First-principles data

Within HSE06, interstitial O near the interface of Al2O3 on cation-terminated In0.5Ga0.5As(001) (0.8 Å into the In0.5Ga0.5As from interface 2, the lower cation-terminated (001) face of In0.5Ga0.5As against Al2O3, bonded to 1 As + 1 In at charge 0, bonded to 1 Ga + 2 In at charge -2) (remark: one site in one model; this method missed its lab check) is found to have a 75As isotropic hyperfine interaction at the main spin-bearing atom, charge state -1 of 1.2 MHz. One impact of a neutral 5 eV Cl atom on freestanding monolayer h-BN (normally incident, impact parameters 0.71 Å (B, at the top) and 0.73 Å (N, at the top), 0 K, depth zero at the highest host atom, positive inward, negative outward) was studied in r²SCAN molecular dynamics (remark: one trajectory, not a mean), where its depth of the projectile at t = 165.9 fs equals -2.66 Å. an O vacancy with added H and OH near the interface of amorphous SiO2 on monolayer MoS2 (1.8 Å from interface 1 on the amorphous SiO2 side) was studied in HSE06+D3(BJ) (remark: one site in one model), where its total spin magnetic moment (q = 0) equals 0.00 Bohr magnetons. initially bare Au(100), after adsorbing 17.8 H per nm² (1.34 nm² cell) was studied in rev-vdW-DF2//r²SCAN+rVV10 (remark: a rebuilt layer, which a real surface needn't reach; r2SCAN+rVV10 missed its lab check on level shifts), where its electron work function equals 5.03 eV and its ΔΦ relative to the unmodified surface equals -0.27 eV. Within PBEsol on HSE06 geometries, F on O's site next to Ti on Ga's site in β-Ga2O3 (C2/m) (charge +1, spin 1/2, on the O site with 3 Ga at a mean 1.91 Å and the Ga site with 6 O at a mean 2.00 Å, about C1 symmetry, nucleus: Ga with 4 O at 1.82 to 1.87 Å, 3.39 Å from the atom with the most spin) (remark: the isotropic part lacks core polarization) is found to have a Fermi contact term for ⁶⁹Ga of 23.7 MHz and an axial hyperfine coupling constant b of ⁶⁹Ga (with A∥ = a + 2b) of 0.68 MHz. Within HSE06, substitutional technetium on the zinc site in zincite (zinc monoxide) (charge +1, spin 2, about Cs symmetry, nucleus: Zn with 4 O at 1.95 to 2.01 Å, 3.06 Å from the atom with the most spin) (remark: the isotropic part lacks core polarization) is found to have a ⁶⁷Zn isotropic hyperfine interaction A_iso of 3.33 MHz and a ⁶⁷Zn anisotropic hyperfine constant b (A∥ = a + 2b) of 0.14 MHz. t-phase Hf0.5Zr0.5O2 (P42/nmc) anion-doped with S on 1.56% of the anion sublattice (no applied stress, one SQS realization with cell contents Hf16Zr16O63S) was studied in PBEsol (remark: not checked against measurements; the tetragonal cell is distorted, and is tetragonal only on average; the atoms moved further after the cell was relaxed, which leaves some stress), where its theoretical energy band gap (counting any defect levels) equals 3.4 eV. aqueous [Mn(C2H8N2)(OH)(H2O)2]⁺ (distorted trigonal bipyramidal, sextet, ligand bound by 2 amine N; ligand, in any protonation state: ethylenediamine) was studied in ωB97M-V/SMD//B3LYP-D4 with no outer waters, where its lowest Mn–N_amine Wiberg bond index equals 0.19, its maximum Wiberg bond index between Mn and ligand amine N equals 0.20, its WBI of the Mn–O(hydroxide) bond equals 0.36, its lowest Wiberg index between manganese and an aqua ligand equals 0.13 and its highest Wiberg bond index (WBI) between Mn and a coordinated water molecule equals 0.14.